With PBEsol, we obtain for YPb₂NbO₆ (No. 123) (at the lattice parameters of ScPb₂NbO₆) a calculated energy gap of 0.6 eV.
With HSE06, we obtain for PbSn4S5 (I4/mmm) (remark: doubtful: the gap is so narrow that the bands may be crossed or inverted) a calculated energy gap of 0.1 eV.
With rev-vdW-DF2, we obtain for W3MoTe8 (P-6m2) (+3% biaxial strain in the (0001) plane) a strain along the (0001) plane normal of -1.489 %.
Calculations on Pb₂HfTiO₆ (No. 38) with PBEsol (remark: doubtful) yield a me* of 0.30 m_0.
With HSE06@PBE, we obtain for NaLaSn₂O₆ (No. 225) (at p = 5 GPa) a calculated energy gap of 3.9 eV.
Calculations on Cd4SSeTe2 (Pmm2) with rVV10 (remark: without LO-TO splitting) yield a top zone-centre optical mode of 216 1/cm.
Calculations on NaTlF₄ (No. 166) with PBE yield a G_VRH of 24.74 GPa, a Young's modulus (Voigt–Reuss–Hill average) of 65.57 GPa, a C11 of 100.9 GPa, a C12 of 58.03 GPa and a C13 of 40.58 GPa.
With PBEsol, we obtain for a sheet of HfSeTe (remark: doubtful) an EA of 5.2 eV.